First-principles data

With PET-OMAD-S (machine-learned potential), we obtain for trigonal Al3CuPt in P3m1 a shear modulus (Hill average) of 61.93 GPa, a Young's modulus (Hill average) of 158.5 GPa, an elastic constant C11 of 194.5 GPa, an elastic constant C12 of 84.85 GPa, an elastic constant C13 of 63.33 GPa and an elastic constant C33 of 271.3 GPa. With r2SCAN, we obtain for the (100) surface plane of monoclinic Sc5SeS5 in C2/m (10.9 Å thick film) a work function of 3.40 eV. Calculations on a neutral Ga-on-Y antisite in Mg3Y3Cu2Ga in P31m (27-atom cell, from the pure elements) with HSE06 (remark: doubtful: it includes the strain energy of another functional's geometry) yield a formation energy of 1.00 eV. Calculations on a (001) film of Pd2Ti (around 9 angstroms thick, outermost palladium swapped out for platinum) with HSE06 yield a work function of 4.94 eV. With r2SCAN, we obtain for neutral antisite gallium on the magnesium sublattice (GaMg) in cubic GaCuLaMg in F-43m (supercell size: 32 atoms) a density of states within about 0.4 eV of the Fermi level of 0.414 states/eV per atom. Calculations on substitutional aluminum on the silicon site (AlSi) (next to 2 Hf, 2 Mo and 2 Pt) in monoclinic Pt4MoHfSi6 in Pm (1-in-12 replacement) with r2SCAN+D3(BJ) yield a density of states within about 0.4 eV of the Fermi level of 0.291 states/eV per atom. Calculations on the (010) surface plane of orthorhombic PdPtLa2Mg4 in Amm2 (4.3 Å thick film) with HISS yield a theoretical band gap of 0.00 eV. Calculations on orthorhombic Ni2Pt2CoFe3 in Pmmm with PBEsol yield a density of states within about 0.4 eV of the Fermi level of 0.897 states/eV per atom, a spin polarisation near the Fermi level of -31.99 % and a largest spin moment on one atom of 2.851 μB. With PBEsol, we obtain for a neutral Se vacancy (next to 1 Cd and 3 Zn) in Cd3Zn4Se7 in R3 (28-atom cell, from the pure elements) a formation energy of 3.12 eV. With r2SCAN, we obtain for substitutional indium on the silicon site (InSi) (8-fold site) in tetragonal AlPt4Sc2Si3 in P-4m2 (1-in-12 replacement) a density of states within about 0.4 eV of the Fermi level of 0.524 states/eV per atom. With optB88-vdW, we obtain for the (100) surface plane of orthorhombic AlPd2Sr2 in Fdd2 (5.1 Å thick film) a work function of 2.90 eV. With PET-MAD-S 1.6 (machine-learned potential), we obtain for the (11-20) surface plane of rhombohedral Hf2PSe in R3m (5.4 Å thick film) a surface energy of 1.42 J/m2. Measurements on Ni3Mn (Pm-3m) find an ordered moment of 3.18 μB (Cu3Au type, ordered, for Mn, 298 K, neutron diffraction). With PBEsol, we obtain for L12 Ni3Mn in Pm-3m a density of states within about 0.4 eV of the Fermi level of 1.114 states/eV per atom, a spin polarisation near the Fermi level of 18.79 % and a largest spin moment on one atom of 3.050 μB. With r2SCAN, we obtain for Fe7Co in I4/mmm a theoretical band gap of 0.00 eV. Calculations on tetragonal SnPd7P2Te2 in I4/mmm with PET-OMat-S (machine-learned potential) yield a bulk modulus of 109 GPa. With PBEsol, we obtain for the (101) surface plane of tetragonal Co2RbSe2 in I4/mmm (3.7 Å thick film) a theoretical band gap of 0.00 eV. With PBEsol, we obtain for a (001) film of Ba3Sr (about 14 Å thick ({110} on the underlying cubic axes), with Hg for the outermost Ba) a density of states within about 0.2 eV of the Fermi level of 1.303 states/eV per atom. Calculations on substitutional iron on the selenium site (FeSe) (site 1 of 2) in beta-SeO2 (25% Fe doping) with HSE06 yield a theoretical widest gap near the Fermi level of 1.940 eV, a theoretical gap between filled and empty levels of 1.940 eV, a net spin moment of the cell of 4 μB and a largest spin moment on one atom of 3.235 μB. With HSE06, we obtain for Ca3InGa in Cmcm a density of states within about 0.2 eV of the Fermi level of 0.383 states/eV per atom. Calculations on the (110) surface plane of monoclinic V5Ti in C2/m (3.6 Å thick film) with HSE06 (remark: doubtful: it includes the strain energy of another functional's geometry) yield a surface energy of 2.61 J/m2. Calculations on Ni2CuAl in I4/mmm with PBEsol yield a density of states within about 0.2 eV of the Fermi level of 0.329 states/eV per atom, a mean Fermi velocity of 6.687 10⁵ m/s, a shear modulus (Hill average) of 79.57 GPa, a Young's modulus (Hill average) of 209.2 GPa, an elastic constant C11 of 274.4 GPa and an elastic constant C12 of 120.5 GPa. Calculations on the (100) surface plane of monoclinic TiHf2Mg3N6 in C2/m (6.6 Å thick film) with r2SCAN yield an ionization potential of 3.96 eV. Calculations on orthorhombic CSiGe2 in Pmn21 with r2SCAN yield a volume of 16.3 Å³/atom. With HSE06, we obtain for Rh6CuAl5 in Cmmm (remark: doubtful: it includes the strain energy of another functional's geometry) a formation energy of -1.20 eV/atom. Calculations on CaWO4 in P2/c with DD-r2SCANH yield a theoretical widest gap near the Fermi level of 6.255 eV and a theoretical gap between filled and empty levels of 6.255 eV. Calculations on the (11-20) surface plane of rhombohedral Al4ZnAs4Se in R3m (8.0 Å thick film) with HSE06 yield a mean distance to the nearest neighbour of 2.414 Å, a distance between the film's outermost nuclei of 6.533 Å and a shortest distance between two atoms of 2.354 Å. Calculations on substitutional germanium on the aluminum site (GeAl) in trigonal AlAgS2 in P3m1 (5.56% Ge doping) with r2SCAN yield a lattice constant a of 3.527 Å, a lattice constant c of 6.846 Å, a mean distance from the doped site to its 6 nearest neighbours of 2.507 Å and a change in volume per atom of 0.460 %. With r2SCAN+rVV10, we obtain for CoNiPt2Se8 in P1 a formation energy of -0.39 eV/atom. Calculations on substitutional arsenic on the carbon site (AsC) (site 1 of 3) in orthorhombic SnSi5C3Ge3 in Pmm2 (1-in-12 replacement) with MS-PBEl (remark: doubtful: it includes the strain energy of another functional's geometry) yield a substitution energy of -0.51 eV. With SG4, we obtain for the (100) surface plane of monoclinic Cu5Ge in C2/m (7.6 Å thick film) a work function of 4.11 eV. With r2SCAN, we obtain for a neutral Ga-on-Co antisite (next to 3 Ga and 6 Zr) in Zr3Co2Ga4 in P-6 (27-atom cell, from the pure elements) (remark: doubtful: a missing or small moment may come from starting with too little spin, or none) a formation energy of -0.47 eV. With HSE06, we obtain for the (100) surface plane of tetragonal Ga2CuAsTe2 in I-4m2 (10.4 Å thick film) an ionization potential of 4.42 eV.